| compound | system | functional | remark | result |
|---|---|---|---|---|
| 0°-aligned CdCl$_2$-on-HfSe$_2$ heterobilayer with AbC-BcA stacking order | sites lettered from the bottom, anions in capitals, strained to a common lattice | HSE06 on r²SCAN+rVV10 geometries | not checked against measurements | computed bandgap energy 1.4 eV |
| initially bare α-Al2O3(1-102), after replacing 4.1 O per nm² by 2 Br each | 1.22 nm² cell | r²SCAN+rVV10 | a rebuilt layer, which a real surface needn't reach | average Bader charge on added Br atoms coordinated to 2 Al -0.80 e; average Br–Al bond length of added Br bonded to 2 Al 2.517 Å |